Simulation summary

carbon at a Σ5 coincidence-site-lattice symmetric tilt boundary in fcc Rh, (210) plane and [001] tilt axis, number of solute atoms per unit GB area = 1.24 nm⁻²; RPBE (remark: the same calculation in r2SCAN missed its lab check); ΔE_seg of the lowest-energy segregation site vs. the most stable bulk Rh site (negative = favourable) -0.89 eV
O diffusion along the coincidence interface of Rh(111) with Ta-terminated WC-type TaN(0001), lattices matched 16:13 by surface cells, in-plane rotation 13.9°, TaN lattice strained to fit by 1.5% and 1.5%; r²SCAN (remark: this method missed its lab check; an idealized interface); E_seg relative to the most stable bulk Rh site (negative = bound) -3.69 eV
in-plane N diffusion at the Rh(111)/TiN(111) coincidence interface (Ti-terminated TiN), lattices matched 16:13 by surface cells, in-plane rotation 13.9°, TiN lattice strained to fit by -0.4% and -0.4%; RPBE (remark: the same calculation in r2SCAN missed its lab check; an idealized interface); E_seg relative to the most stable bulk Rh site (negative = bound) -1.87 eV